O8RbSbV2 [C2/m, #12] / r2SCAN meta-GGA / b-axis electron effective mass: 1.0 m_e / electron effective mass along a: 8.8 m_e
BaNa2S4Si [I-42m, #121] / r²SCAN+rVV10 / electron effective mass in the ab plane: 0.55 m_e / electron m* (∥ c): 0.40 m_e